Relaxed structures from a DFT study of Ta at the coincidence interface of Ir(111) with O-terminated α-quartz SiO2(0001)

They can include metastable forms and reference structures, such as a clean host or a free molecule. Learned potentials proposed many of the starting structures, and made any amorphous part.

A periodic cell (Ir78O48Si20Ta), relaxed in r2SCAN with the first 25 atoms held:
147
Lattice="9.5154 2.3545 0 -6.7967 7.0634 0 0.8996 0.0481 23.8872" pbc="T T T"
Ir -0.681 1.996 0.01
Ir 1.991 2.03 0.013
Ir 4.711 2.02 0.024
Ir 7.373 2.006 0.012
Ir -2.09 4.313 0.049
Ir -0.788 6.667 0.036
Ir 4.712 6.738 0.035
Ir 0.621 4.396 0.058
Si 3.661 5.939 20.969
Si 1.976 1.242 21.064
Si 6.921 3.018 21.11
Si -1.114 5.531 21.125
O 3.867 4.544 21.793
O -5.101 6.904 21.824
O 6.925 4.425 21.892
O 2.847 6.952 21.947
O -1.066 4.178 21.991
O 1.692 2.418 22.22
O -1.355 6.789 22.16
O 6.952 1.861 22.285
Ir 4.201 4.455 23.779
Ir -5.232 6.776 23.821
Ir 6.935 4.45 23.862
Ir -2.529 6.747 23.866
Ir 2.864 6.812 23.873
Ir 3.341 1.259 2.134
Ir 4.694 3.611 2.123
Ir 7.433 3.614 2.111
Ir -4.805 5.969 2.13
Ir 0.63 5.974 2.12
Ir 1.993 8.323 2.111
Ir 0.636 1.236 2.188
Ir -0.726 3.592 2.195
Ir 2.013 3.615 2.179
Ir -2.103 5.939 2.206
Ir 6.052 5.944 2.166
Ir 3.336 5.965 2.154
Ir -0.732 8.309 2.225
Ir -2.09 2.812 4.353
Ir 0.641 2.812 4.388
Ir 3.356 2.814 4.363
Ir 6.074 2.813 4.382
Ir 8.792 2.814 4.362
Ir -3.447 5.178 4.382
Ir -0.724 5.163 4.37
Ir 2 5.175 4.371
Ir 4.705 5.163 4.38
Ir -4.809 7.516 4.364
Ir -2.077 7.527 4.402
Ir 0.641 7.521 4.368
Ir 3.351 7.515 4.391
Ir -0.719 2.034 6.604
Ir 2.003 2.041 6.596
Ir 4.718 2.037 6.608
Ir 7.438 2.038 6.602
Ir -2.088 4.388 6.579
Ir 0.643 4.393 6.595
Ir 3.364 4.393 6.616
Ir 6.077 4.389 6.584
Ir -6.162 6.729 6.576
Ir -3.434 6.747 6.609
Ir 1.998 6.739 6.603
Ir 4.713 6.74 6.604
Ir -0.703 6.753 6.596
Ir 0.636 1.24 8.772
Ir 3.377 1.26 8.801
Ir -0.738 3.599 8.796
Ir 2.007 3.608 8.794
Ir 4.718 3.605 8.799
Ir 7.461 3.611 8.8
Ir -4.803 5.972 8.757
Ir -2.075 5.969 8.824
Ir 0.65 5.966 8.809
Ir 6.087 5.977 8.765
Ir -0.701 8.297 8.841
Ir 3.367 5.938 8.876
Ir 2.012 8.297 8.871
Ir 2.004 0.501 10.905
Ir 6.093 2.828 10.916
Ir -0.738 5.162 10.93
Ir -3.449 5.262 10.944
Ir 0.627 2.814 10.959
Ir 3.429 2.832 11.018
Ir 8.813 2.848 10.967
Ir -2.091 2.882 11.006
Ir 2.025 5.205 11.017
Ir 4.791 5.171 10.984
Ir -2.054 7.543 11.027
Ir 0.646 7.521 11.023
Ir 3.424 7.55 10.999
O 4.854 7.63 12.74
O 6.076 5.272 12.783
O 8.771 2.735 12.924
O 0.647 7.484 13.029
O -2.073 7.603 13.04
O 3.381 2.798 13.247
Ta 1.453 3.194 13.199
O 1.758 5.081 13.213
Si 5.549 6.518 13.73
O -0.308 2.888 13.931
Si 4.511 1.809 13.969
Si 0.969 6.314 14.032
Si -0.352 1.269 14.152
O 1.349 1.26 14.366
O 5.793 2.71 14.401
O -2.819 4.934 14.573
O -0.256 5.515 14.696
O 4.483 5.882 14.766
O 2.023 6.727 15.177
O 3.781 1.339 15.352
O 8.324 3.086 15.398
Si -1.551 5.091 15.558
Si 2.255 1.06 15.745
Si 6.747 2.794 15.717
Si 3.286 5.959 15.836
O -4.856 6.647 16.24
O -1.397 3.687 16.343
O 2.885 4.45 16.283
O -0.182 8.444 16.448
O 6.355 4.042 16.672
O -1.662 6.238 16.7
O 1.771 2.158 16.82
O 3.677 6.806 17.14
Si 7.31 5.139 17.414
Si 2.422 3.48 17.513
Si -0.714 7.314 17.465
Si 4.014 8.316 17.562
O 0.638 6.663 18.071
O 2.733 9.145 18.058
O -1.099 2.086 18.336
O 6.326 6.039 18.3
O 3.686 3.065 18.413
O 1.273 4.183 18.394
O -1.633 7.962 18.601
O -4.405 5.971 18.731
Si 9.184 3.266 19.106
Si 1.253 5.624 19.146
Si 4.473 2.087 19.435
Si -3.539 4.791 19.414
O 2.787 5.881 19.598
O 1.006 1.488 19.793
O -2.201 5.475 19.955
O 8.226 2.669 20.241
O 5.636 2.923 20.151
O 3.482 1.438 20.523
O 0.341 5.691 20.454
O 5.137 6.489 20.606

A periodic cell (Ir77O48Si20Ta), relaxed in r2SCAN with the first 25 atoms held:
146
Lattice="9.5154 2.3545 0 -6.7967 7.0634 0 0.8996 0.0481 23.8872" pbc="T T T"
Ir -0.681 1.996 0.01
Ir 1.991 2.03 0.013
Ir 4.711 2.02 0.024
Ir 7.373 2.006 0.012
Ir -2.09 4.313 0.049
Ir -0.788 6.667 0.036
Ir 4.712 6.738 0.035
Ir 0.621 4.396 0.058
Si 3.661 5.939 20.969
Si 1.976 1.242 21.064
Si 6.921 3.018 21.11
Si -1.114 5.531 21.125
O 3.867 4.544 21.793
O -5.101 6.904 21.824
O 6.925 4.425 21.892
O 2.847 6.952 21.947
O -1.066 4.178 21.991
O 1.692 2.418 22.22
O -1.355 6.789 22.16
O 6.952 1.861 22.285
Ir 4.201 4.455 23.779
Ir -5.232 6.776 23.821
Ir 6.935 4.45 23.862
Ir -2.529 6.747 23.866
Ir 2.864 6.812 23.873
Ir 3.332 1.252 2.136
Ir 4.683 3.61 2.116
Ir 7.42 3.605 2.119
Ir -4.821 5.967 2.136
Ir 0.622 5.969 2.128
Ir 1.987 8.314 2.119
Ir 0.621 1.231 2.191
Ir -0.74 3.586 2.2
Ir 2 3.605 2.184
Ir -2.112 5.928 2.205
Ir 6.037 5.937 2.172
Ir 3.323 5.954 2.151
Ir -0.745 8.303 2.223
Ir -2.113 2.802 4.367
Ir 0.618 2.8 4.395
Ir 3.329 2.795 4.372
Ir 6.043 2.799 4.386
Ir 8.769 2.803 4.367
Ir 4.682 5.147 4.381
Ir -3.471 5.169 4.383
Ir -0.751 5.157 4.378
Ir 1.968 5.156 4.388
Ir -4.833 7.506 4.37
Ir -2.108 7.512 4.403
Ir 0.612 7.516 4.381
Ir 3.331 7.498 4.402
Ir -0.759 2.017 6.619
Ir 1.966 2.017 6.62
Ir 4.683 2.024 6.616
Ir 7.4 2.014 6.607
Ir -2.119 4.36 6.608
Ir 0.61 4.375 6.597
Ir 3.33 4.367 6.608
Ir 6.036 4.374 6.59
Ir -6.194 6.727 6.593
Ir -3.466 6.722 6.625
Ir -0.751 6.732 6.595
Ir 1.962 6.718 6.611
Ir 4.681 6.728 6.596
Ir 0.584 1.236 8.781
Ir -0.795 3.578 8.805
Ir 4.671 3.568 8.81
Ir 7.392 3.59 8.823
Ir -4.849 5.939 8.777
Ir -2.134 5.927 8.843
Ir 0.592 5.938 8.823
Ir 3.282 5.915 8.824
Ir 6.058 5.933 8.824
Ir 1.939 8.265 8.829
Ir 3.306 1.217 8.891
Ir 1.94 3.573 8.879
Ir -0.768 8.257 8.855
Ir 8.75 2.78 10.938
Ir 4.682 5.122 10.917
Ir -0.814 5.158 10.945
Ir 3.359 7.464 10.939
Ir 1.878 0.488 10.98
Ir 0.527 2.808 10.955
Ir 3.357 2.808 11.029
Ir 6.057 2.875 10.95
Ir 1.935 5.147 11.006
Ir -3.474 5.159 10.982
Ir 0.605 7.522 11.047
Ir -2.123 7.509 11.059
Ta -2.115 2.834 11.622
O 0.414 0.22 12.659
O 5.037 7.522 12.753
O -0.492 2.655 12.871
O 3.411 2.842 12.984
O 1.916 5.128 12.952
O 0.708 7.493 13.019
O -2.12 7.596 13.026
O 6.507 5.396 13.293
Si -0.06 1.336 13.77
Si 1.001 6.127 13.841
Si 4.389 1.894 13.865
Si 5.631 6.606 13.967
O 5.722 2.732 14.266
O -0.364 5.364 14.289
O 1.189 1.779 14.642
O 8.271 3.113 14.676
O 4.417 5.955 14.771
O -2.924 5.139 14.9
O 1.839 6.468 15.184
O 3.695 1.48 15.274
Si 6.84 2.919 15.416
Si -1.422 5.204 15.496
Si 2.189 1.286 15.799
Si 3.22 5.951 15.84
O -4.918 6.816 16.177
O -1.181 3.821 16.305
O 6.839 1.632 16.38
O 6.591 4.217 16.359
O 3.051 4.45 16.4
O -1.299 6.425 16.528
O 1.905 2.188 17.101
O 3.569 6.94 17.055
Si -2.081 2.896 17.286
Si -0.576 7.588 17.375
Si 4.011 8.418 17.483
Si 2.439 3.61 17.638
O 2.753 9.239 18.05
O 6.385 6.102 18.167
O 0.665 6.997 18.227
O 5.076 1.13 18.344
O -1.081 2.157 18.298
O 1.206 4.419 18.3
O -4.387 5.982 18.643
O 3.605 3.314 18.707
Si 9.184 3.342 19.091
Si 1.232 5.802 19.148
Si -3.534 4.795 19.333
Si 4.43 2.136 19.429
O 2.769 5.961 19.615
O 0.977 1.558 19.839
O -2.212 5.471 19.956
O 8.216 2.729 20.216
O 5.626 2.853 20.208
O 3.481 1.357 20.484
O 0.335 5.735 20.472
O 5.134 6.457 20.515

A periodic cell (Ir77O48Si20Ta), relaxed in r2SCAN with the first 25 atoms held:
146
Lattice="9.5154 2.3545 0 -6.7967 7.0634 0 0.8996 0.0481 23.8872" pbc="T T T"
Ir -0.681 1.996 0.01
Ir 1.991 2.03 0.013
Ir 4.711 2.02 0.024
Ir 7.373 2.006 0.012
Ir -2.09 4.313 0.049
Ir -0.788 6.667 0.036
Ir 4.712 6.738 0.035
Ir 0.621 4.396 0.058
Si 3.661 5.939 20.969
Si 1.976 1.242 21.064
Si 6.921 3.018 21.11
Si -1.114 5.531 21.125
O 3.867 4.544 21.793
O -5.101 6.904 21.824
O 6.925 4.425 21.892
O 2.847 6.952 21.947
O -1.066 4.178 21.991
O 1.692 2.418 22.22
O -1.355 6.789 22.16
O 6.952 1.861 22.285
Ir 4.201 4.455 23.779
Ir -5.232 6.776 23.821
Ir 6.935 4.45 23.862
Ir -2.529 6.747 23.866
Ir 2.864 6.812 23.873
Ir 3.331 1.268 2.141
Ir 4.683 3.614 2.123
Ir 7.416 3.613 2.119
Ir -4.821 5.975 2.146
Ir 0.619 5.976 2.128
Ir 1.979 8.325 2.12
Ir 0.62 1.238 2.193
Ir -0.743 3.594 2.203
Ir 1.997 3.613 2.183
Ir -2.112 5.94 2.21
Ir 6.033 5.947 2.176
Ir 3.323 5.966 2.16
Ir -0.754 8.309 2.237
Ir 1.953 0.457 4.377
Ir -2.122 2.818 4.37
Ir 0.608 2.819 4.404
Ir 3.321 2.824 4.385
Ir 6.044 2.812 4.402
Ir 8.759 2.821 4.37
Ir -3.48 5.181 4.397
Ir -0.758 5.167 4.387
Ir 1.965 5.176 4.382
Ir 4.672 5.168 4.387
Ir -2.121 7.526 4.422
Ir 0.607 7.523 4.378
Ir 3.316 7.519 4.409
Ir -0.769 2.046 6.629
Ir 1.949 2.038 6.616
Ir 4.66 2.042 6.625
Ir 7.376 2.049 6.61
Ir -2.127 4.393 6.627
Ir 0.599 4.399 6.616
Ir 3.311 4.385 6.614
Ir 6.019 4.403 6.592
Ir -6.213 6.745 6.608
Ir 1.947 6.74 6.623
Ir -3.477 6.754 6.621
Ir -0.761 6.757 6.619
Ir 4.668 6.752 6.633
Ir 0.582 1.269 8.796
Ir 4.637 3.612 8.824
Ir 7.392 3.613 8.827
Ir -4.904 5.972 8.814
Ir 0.588 5.974 8.84
Ir 6.019 5.984 8.796
Ir 1.938 8.291 8.821
Ir 3.301 1.282 8.863
Ir -0.784 3.608 8.867
Ir 1.927 3.624 8.919
Ir -2.151 5.986 8.868
Ir 3.311 5.989 8.877
Ir -0.791 8.303 8.859
Ir 1.924 0.544 10.922
Ir 6.049 2.824 10.947
Ir 8.741 2.791 10.907
Ir -3.565 5.251 10.946
Ir -2.183 2.918 11.037
Ir -0.774 5.184 10.985
Ir 1.95 5.231 10.992
Ir 4.737 5.195 10.964
Ir 0.531 7.549 11.035
Ir 0.5 2.812 11.073
Ir 3.332 2.884 11.064
Ir -2.166 7.566 11.077
Ta 3.309 7.514 11.57
O 2.815 9.234 12.707
O 6.065 5.269 12.79
O 2.466 5.949 12.856
O 4.931 7.61 12.851
O -0.074 2.499 12.99
O 3.453 2.977 13.037
O -2.166 7.68 13.045
O 0.561 7.612 13.06
Si 0.034 1.099 13.781
Si 5.715 6.517 13.81
Si 4.45 2.006 13.878
Si 1.215 6.39 13.874
O 5.824 2.8 14.251
O 0.11 5.277 14.322
O -2.51 4.896 14.431
O 1.449 1.051 14.507
O 8.358 3.165 14.81
O 4.664 6.049 14.925
O 2.08 6.78 15.183
O 3.838 1.623 15.336
Si -1.174 5.143 15.328
Si 6.887 2.977 15.458
Si 2.362 1.206 15.807
Si 3.376 6.107 15.899
O -1.092 3.868 16.323
O -1.22 6.463 16.266
O 6.829 1.703 16.439
O 6.623 4.3 16.367
O 3.051 4.615 16.402
O -4.457 6.835 16.528
O 1.796 2.333 16.814
O 3.679 7.052 17.15
Si -2.063 2.996 17.289
Si -0.57 7.542 17.296
Si 2.446 3.625 17.535
Si 4.105 8.513 17.639
O 9.599 2.338 17.967
O 6.38 6.258 18.1
O 0.674 6.898 18.117
O 1.246 4.356 18.332
O -1.707 8.044 18.341
O -1.137 2.26 18.376
O 3.637 3.17 18.523
O -4.518 6.011 18.963
Si 9.171 3.419 19.091
Si 1.24 5.768 19.125
Si 4.454 2.066 19.373
Si -3.549 4.795 19.394
O 2.773 5.957 19.61
O 0.975 1.597 19.847
O -2.216 5.465 19.977
O 8.221 2.741 20.201
O 5.64 2.812 20.163
O 0.322 5.75 20.438
O 3.476 1.367 20.463
O 5.176 6.343 20.537

A periodic cell (Ir77O48Si20Ta), relaxed in r2SCAN with the first 25 atoms held:
146
Lattice="9.5154 2.3545 0 -6.7967 7.0634 0 0.8996 0.0481 23.8872" pbc="T T T"
Ir -0.681 1.996 0.01
Ir 1.991 2.03 0.013
Ir 4.711 2.02 0.024
Ir 7.373 2.006 0.012
Ir -2.09 4.313 0.049
Ir -0.788 6.667 0.036
Ir 4.712 6.738 0.035
Ir 0.621 4.396 0.058
Si 3.661 5.939 20.969
Si 1.976 1.242 21.064
Si 6.921 3.018 21.11
Si -1.114 5.531 21.125
O 3.867 4.544 21.793
O -5.101 6.904 21.824
O 6.925 4.425 21.892
O 2.847 6.952 21.947
O -1.066 4.178 21.991
O 1.692 2.418 22.22
O -1.355 6.789 22.16
O 6.952 1.861 22.285
Ir 4.201 4.455 23.779
Ir -5.232 6.776 23.821
Ir 6.935 4.45 23.862
Ir -2.529 6.747 23.866
Ir 2.864 6.812 23.873
Ir 3.343 1.27 2.137
Ir 4.696 3.623 2.124
Ir 7.434 3.623 2.114
Ir -4.802 5.979 2.133
Ir 0.635 5.983 2.124
Ir 1.997 8.334 2.115
Ir 0.638 1.246 2.188
Ir -0.724 3.602 2.2
Ir 2.015 3.626 2.18
Ir -2.101 5.948 2.209
Ir 3.339 5.978 2.162
Ir 6.052 5.952 2.174
Ir -0.728 8.322 2.226
Ir 1.994 0.476 4.369
Ir -2.084 2.832 4.359
Ir 0.646 2.834 4.4
Ir 3.358 2.833 4.369
Ir 6.079 2.832 4.389
Ir 8.797 2.839 4.368
Ir -3.432 5.198 4.391
Ir -0.717 5.185 4.373
Ir 2.006 5.195 4.378
Ir 4.706 5.183 4.399
Ir 0.645 7.544 4.372
Ir 3.359 7.547 4.404
Ir -2.073 7.552 4.401
Ir -0.71 2.068 6.624
Ir 2.004 2.074 6.61
Ir 4.72 2.071 6.62
Ir 7.442 2.081 6.614
Ir -2.07 4.415 6.6
Ir 0.651 4.423 6.6
Ir 3.374 4.426 6.617
Ir 6.087 4.425 6.589
Ir -6.152 6.776 6.594
Ir -3.429 6.782 6.61
Ir -0.696 6.786 6.597
Ir 2.007 6.776 6.612
Ir 4.733 6.777 6.597
Ir 0.647 1.316 8.841
Ir 3.363 1.311 8.835
Ir 2 3.623 8.831
Ir 4.724 3.648 8.818
Ir 7.486 3.665 8.833
Ir -4.796 6.014 8.757
Ir -2.079 6.014 8.808
Ir 0.664 5.988 8.793
Ir 6.097 6.018 8.777
Ir -0.682 3.625 8.867
Ir 3.386 5.987 8.869
Ir -0.694 8.338 8.854
Ir 2.022 8.339 8.866
Ir 6.126 2.875 10.937
Ir -0.712 5.241 10.92
Ir 2.037 5.212 10.936
Ir -3.435 5.305 10.933
Ir 1.982 0.612 10.953
Ir -2.067 2.915 11.022
Ir 3.394 2.865 11.011
Ir 8.804 2.888 10.995
Ir 4.784 5.215 10.982
Ir 0.659 7.534 11.012
Ir -2.058 7.604 11.034
Ir 3.445 7.623 10.987
Ta 0.613 3.045 11.741
O 4.851 7.705 12.678
O 1.444 4.689 12.833
O 6.08 5.359 12.765
O 8.901 2.465 12.897
O 3.49 2.934 13.002
O 0.687 7.258 12.964
O -2.036 7.683 13.003
O 0.04 2.586 13.474
Si 5.472 6.574 13.712
Si 0.854 5.905 13.811
Si 4.483 1.974 13.854
Si -0.15 1.078 14.08
O 5.826 2.784 14.313
O -0.513 5.264 14.343
O 1.318 0.704 14.62
O 4.321 5.896 14.594
O -3.029 5 14.689
O 1.791 6.23 15.073
O 3.78 1.531 15.245
O 8.28 3.281 15.246
Si -1.621 5.092 15.487
Si 6.759 2.891 15.636
Si 2.325 1.146 15.797
Si 3.225 5.996 15.768
O -1.45 3.712 16.302
O -0.096 8.551 16.41
O -1.466 6.298 16.545
O 1.746 2.404 16.636
O 3.189 4.61 16.566
O 6.342 4.081 16.664
O -4.356 6.939 16.761
O 3.565 7.199 16.771
Si 7.258 5.202 17.402
Si -0.625 7.393 17.388
Si 2.45 3.554 17.53
Si 4.048 8.483 17.598
O 9.547 2.31 17.957
O 0.708 6.774 18.074
O 6.248 6.137 18.241
O -1.173 2.229 18.417
O 1.262 4.252 18.378
O 3.593 2.973 18.495
O -1.611 7.955 18.53
O -4.703 5.821 18.976
Si 9.161 3.385 19.097
Si 1.262 5.685 19.127
Si 4.471 2.016 19.435
Si -3.598 4.766 19.475
O 2.806 5.918 19.588
O 0.991 1.558 19.822
O -2.251 5.477 19.987
O 8.225 2.708 20.22
O 5.62 2.864 20.179
O 0.324 5.723 20.428
O 3.498 1.341 20.536
O 5.197 6.373 20.697

A periodic cell (Ir77O48Si20Ta), relaxed in r2SCAN with the first 25 atoms held:
146
Lattice="9.5154 2.3545 0 -6.7967 7.0634 0 0.8996 0.0481 23.8872" pbc="T T T"
Ir -0.681 1.996 0.01
Ir 1.991 2.03 0.013
Ir 4.711 2.02 0.024
Ir 7.373 2.006 0.012
Ir -2.09 4.313 0.049
Ir -0.788 6.667 0.036
Ir 4.712 6.738 0.035
Ir 0.621 4.396 0.058
Si 3.661 5.939 20.969
Si 1.976 1.242 21.064
Si 6.921 3.018 21.11
Si -1.114 5.531 21.125
O 3.867 4.544 21.793
O -5.101 6.904 21.824
O 6.925 4.425 21.892
O 2.847 6.952 21.947
O -1.066 4.178 21.991
O 1.692 2.418 22.22
O -1.355 6.789 22.16
O 6.952 1.861 22.285
Ir 4.201 4.455 23.779
Ir -5.232 6.776 23.821
Ir 6.935 4.45 23.862
Ir -2.529 6.747 23.866
Ir 2.864 6.812 23.873
Ir 3.343 1.244 2.137
Ir 4.694 3.608 2.123
Ir 7.428 3.597 2.118
Ir 3.338 5.948 2.146
Ir -4.807 5.959 2.136
Ir 0.63 5.959 2.13
Ir 1.999 8.31 2.117
Ir 0.635 1.221 2.197
Ir -0.731 3.578 2.205
Ir 2.011 3.597 2.186
Ir -2.102 5.924 2.215
Ir 6.057 5.925 2.181
Ir -0.73 8.297 2.235
Ir -2.08 2.78 4.379
Ir 0.647 2.787 4.401
Ir 3.357 2.784 4.371
Ir 6.065 2.78 4.405
Ir 8.792 2.786 4.368
Ir -0.726 5.137 4.388
Ir 2 5.144 4.383
Ir 4.707 5.139 4.4
Ir -3.443 5.151 4.395
Ir -4.808 7.489 4.381
Ir -2.078 7.497 4.416
Ir 0.642 7.49 4.38
Ir 3.353 7.486 4.395
Ir -0.727 1.995 6.613
Ir 2.012 1.994 6.626
Ir 4.726 2.006 6.618
Ir 7.44 2.005 6.623
Ir -2.086 4.343 6.63
Ir 0.642 4.346 6.622
Ir 3.371 4.346 6.627
Ir 6.075 4.35 6.6
Ir -6.155 6.706 6.601
Ir -3.434 6.701 6.631
Ir -0.714 6.718 6.619
Ir 2.002 6.696 6.611
Ir 4.718 6.694 6.602
Ir 0.686 1.189 8.822
Ir 7.454 3.546 8.843
Ir -0.721 3.552 8.79
Ir -4.806 5.93 8.794
Ir -2.076 5.93 8.836
Ir 0.662 5.913 8.837
Ir 1.998 8.248 8.809
Ir 3.353 1.178 8.856
Ir 1.997 3.541 8.868
Ir 4.704 3.547 8.874
Ir 3.371 5.863 8.867
Ir 6.106 5.903 8.863
Ir -0.707 8.252 8.876
Ir 8.865 2.716 10.93
Ir -0.741 5.129 10.949
Ir -3.468 5.198 10.934
Ir 3.344 7.446 10.912
Ir 3.345 2.717 10.996
Ir -2.031 2.765 11.046
Ir 0.618 2.803 10.968
Ir 6.076 2.776 10.981
Ir -2.013 7.46 11.036
Ir 2.016 5.081 11.051
Ir 4.812 5.167 11.067
Ir 0.683 7.476 11.063
Ta 1.997 0.414 11.586
O 0.336 0.285 12.822
O -0.664 2.686 12.754
O -4.319 5.751 12.819
O 2.841 1.973 12.872
O 5.68 5.46 12.92
O 1.85 4.975 13.013
O -1.983 7.44 13.044
O 0.739 7.38 13.038
Si -0.392 1.426 13.771
Si 0.878 5.978 13.846
Si 5.364 6.778 13.824
Si 4.119 1.569 13.874
O -0.526 5.226 14.204
O 5.19 2.707 14.345
O 7.791 3.156 14.402
O 4.023 6.379 14.603
O 0.717 1.815 14.862
O -3.026 4.856 14.883
O 3.322 1.088 15.186
Si 6.487 2.878 15.331
O 1.548 6.263 15.297
Si -1.527 5.043 15.463
Si 1.846 1.183 15.832
Si 3.042 5.897 15.779
O 6.641 1.541 16.225
O 3.083 4.334 16.229
O -5.369 6.74 16.203
O -1.253 3.685 16.309
O 6.405 4.146 16.352
O -1.395 6.292 16.476
O 1.917 2.122 17.128
O 3.425 6.732 17.093
Si 7.462 5.001 17.261
Si -0.666 7.487 17.291
Si 2.489 3.572 17.549
Si 3.987 8.169 17.516
O 8.576 4.044 17.93
O 0.606 6.956 18.146
O 1.275 4.429 18.194
O -4.122 5.648 18.273
O -1.762 8.129 18.297
O 6.651 5.722 18.453
O 2.941 8.847 18.507
O 3.665 3.306 18.619
Si 9.26 3.185 19.105
Si 1.23 5.789 19.087
Si -3.424 4.623 19.307
Si 4.439 2.109 19.381
O 2.742 5.94 19.631
O 0.969 1.585 19.839
O -2.23 5.465 19.976
O 5.644 2.794 20.181
O 8.221 2.789 20.243
O 3.465 1.362 20.443
O 0.31 5.701 20.403
O 5.108 6.478 20.477

A periodic cell (Ir78O48Si20Ta), relaxed in r2SCAN with the first 25 atoms held:
147
Lattice="9.5154 2.3545 0 -6.7967 7.0634 0 0.8996 0.0481 23.8872" pbc="T T T"
Ir -0.681 1.996 0.01
Ir 1.991 2.03 0.013
Ir 4.711 2.02 0.024
Ir 7.373 2.006 0.012
Ir -2.09 4.313 0.049
Ir -0.788 6.667 0.036
Ir 4.712 6.738 0.035
Ir 0.621 4.396 0.058
Si 3.661 5.939 20.969
Si 1.976 1.242 21.064
Si 6.921 3.018 21.11
Si -1.114 5.531 21.125
O 3.867 4.544 21.793
O -5.101 6.904 21.824
O 6.925 4.425 21.892
O 2.847 6.952 21.947
O -1.066 4.178 21.991
O 1.692 2.418 22.22
O -1.355 6.789 22.16
O 6.952 1.861 22.285
Ir 4.201 4.455 23.779
Ir -5.232 6.776 23.821
Ir 6.935 4.45 23.862
Ir -2.529 6.747 23.866
Ir 2.864 6.812 23.873
Ir 3.342 1.257 2.132
Ir 4.695 3.609 2.12
Ir 7.435 3.609 2.111
Ir -4.81 5.968 2.129
Ir 0.631 5.972 2.12
Ir 3.337 5.961 2.15
Ir 1.994 8.323 2.109
Ir 0.639 1.232 2.189
Ir -0.725 3.587 2.194
Ir 2.013 3.611 2.177
Ir -2.101 5.933 2.205
Ir 6.054 5.942 2.165
Ir -0.73 8.305 2.22
Ir -2.09 2.806 4.349
Ir 0.643 2.809 4.385
Ir 3.359 2.809 4.36
Ir 6.075 2.805 4.379
Ir 8.793 2.811 4.361
Ir -3.444 5.17 4.376
Ir -0.724 5.158 4.369
Ir 2.001 5.167 4.368
Ir 4.708 5.156 4.376
Ir -4.802 7.509 4.366
Ir -2.072 7.521 4.397
Ir 0.641 7.515 4.365
Ir 3.351 7.507 4.393
Ir -0.717 2.024 6.603
Ir 2.002 2.04 6.595
Ir 4.719 2.028 6.605
Ir 7.437 2.031 6.603
Ir -2.075 4.377 6.593
Ir 0.642 4.388 6.591
Ir 3.368 4.387 6.604
Ir 6.078 4.383 6.577
Ir -6.162 6.717 6.569
Ir -3.451 6.747 6.578
Ir -0.702 6.746 6.598
Ir 1.997 6.733 6.594
Ir 4.72 6.73 6.594
Ir 0.638 1.206 8.746
Ir -4.792 5.956 8.75
Ir 3.383 1.259 8.81
Ir -0.728 3.587 8.81
Ir 2.023 3.612 8.795
Ir 4.722 3.593 8.799
Ir 7.468 3.603 8.804
Ir 0.643 5.947 8.816
Ir -2.096 5.971 8.787
Ir 6.094 5.97 8.762
Ir -0.706 8.276 8.843
Ir 3.37 5.934 8.865
Ir 2.005 8.28 8.859
Ir 2.002 0.492 10.897
Ir 0.74 2.748 10.936
Ir 6.119 2.815 10.914
Ir -3.452 5.242 10.928
Ir -2.104 2.836 11.023
Ir 3.406 2.835 11.011
Ir 8.832 2.826 10.955
Ir -0.759 5.198 10.991
Ir 2.045 5.186 11.017
Ir 4.794 5.162 10.968
Ir -2.048 7.531 11.036
Ir 0.647 7.514 11.032
Ir 3.428 7.538 10.984
O 4.861 7.661 12.729
O 5.968 5.264 12.763
O 8.987 2.577 12.875
Ta 0.069 3.911 12.935
O 3.54 2.927 12.991
O -2.085 7.61 13.026
O 0.669 7.523 13.055
O 1.704 5.048 13.166
Si 5.501 6.522 13.725
Si 4.458 1.916 13.855
O -0.973 2.675 13.907
Si 1.043 6.33 14.002
Si -0.386 1.163 14.138
O 5.82 2.672 14.366
O 1.179 1.42 14.466
O -2.82 4.888 14.568
O -0.257 5.385 14.557
O 4.415 5.936 14.753
O 3.686 1.509 15.234
O 1.951 6.682 15.259
O 8.33 2.854 15.356
Si -1.573 5.129 15.553
Si 2.188 1.197 15.704
Si 6.743 2.812 15.682
Si 3.281 5.982 15.888
O -4.786 6.75 16.235
O -1.319 3.812 16.433
O 2.941 4.497 16.4
O 6.43 4.174 16.509
O 6.546 1.539 16.615
O -1.613 6.378 16.55
O 1.773 2.199 16.899
O 3.707 6.899 17.123
Si 7.33 5.19 17.397
Si -0.73 7.368 17.494
Si 4.066 8.407 17.534
Si 2.432 3.502 17.578
O 0.607 6.669 18.075
O 2.766 9.195 18.051
O -1.126 2.098 18.339
O 6.301 6.05 18.275
O 3.694 3.073 18.477
O 1.27 4.198 18.453
O -4.374 6.01 18.73
O -1.699 7.885 18.655
Si 9.187 3.293 19.105
Si 1.246 5.652 19.162
Si -3.547 4.798 19.402
Si 4.466 2.061 19.464
O 2.785 5.913 19.598
O 1.006 1.516 19.803
O -2.186 5.438 19.948
O 5.65 2.892 20.148
O 8.236 2.688 20.245
O 0.345 5.732 20.478
O 3.492 1.431 20.573
O 5.133 6.494 20.598
